1. Zn2Al2PN5 (Cmc21): r²SCAN+rVV10 net magnetic moment μ 0.00 Bohr magnetons per atom
2. PtGaTaTe5 (P31m): r²SCAN+rVV10 (remark: the magnetic order is undecided) net magnetic moment μ 0.00 Bohr magnetons per atom